## Hf3ZrS7Te in P3m1
r2SCAN+D3(BJ)-ATM results
remark: doubtful
electronic DOS in a window of about ±0.4 eV centered on the Fermi energy: 0.162 states/eV per atom

## Ge2Si2C (100) surface in Imm2, 5.4 Å slab
AM05 results
remark: doubtful: it includes the strain energy of another functional's geometry
surface energy σ: 1.13 J/m2